We ran PBEsol on Ga3In3Y2N8 (#156) and found that its lowest q = 0 optical phonon frequency ν_opt (minus sign if imaginary) is 29.12 1/cm.
When Cu3PSe4 (P-43m) (+1% biaxial strain in the (001) plane, other dimensions held) is calculated with SevenNet-l3i5 (machine-learned potential), the lowest q = 0 optical phonon frequency ν_opt (minus sign if imaginary) is 40.55 1/cm.
When strontium plumbate (#12) is calculated with PBEsol, the lowest q = 0 optical phonon frequency ν_opt (minus sign if imaginary) is 75.14 1/cm.
We ran PBEsol on Hf3GeO8 (#121) and found that its lowest q = 0 optical phonon frequency ν_opt (minus sign if imaginary) is 92.32 1/cm.